DFT results

Ga13P2 (space group R-3m) by r2SCAN → density of electronic states g(E) within roughly 0.4 eV on either side of the Fermi level 0.381 states/eV per atom
Ti₅Co₆Cu (space group Immm, no. 71) by r2SCAN → lattice constant a 4.045 Å, cell length b 6.116 Å, unit cell dimension c 12.04 Å, ρ 7.318 g cm⁻³, ⟨d_NN⟩ 2.474 Å, minimum first-shell coordination distance d_min of Ti 2.447 Å